Simulation summary

Compound	Symmetry	Method	Remark	Total energy with respect to the I4mm structure [meV/atom]
TiNbSb	I4/mmm, no. 139	vdW-DF3-opt1	doubtful: it includes the strain energy of another functional's geometry	-67.59